DFT results

* 3C-gallium(III) phosphide, Ir_Ga defect, charge +2, atom: P with 1 Ir at 2.27 Å and 3 Ga at 2.43 Å, 2.3 Å from the defect: r2SCAN ΔSCF (remark: such values missed their lab check, which had only other elements; one k-point can split like atoms by about 0.3 eV; less sure, as charge may have moved towards the hole) P 2p core-level shift (CLS) referenced to the ideal bulk crystal 1.05 eV, ΔE_B(P 2p) due to final-state effects (vs. the pristine host) -0.25 eV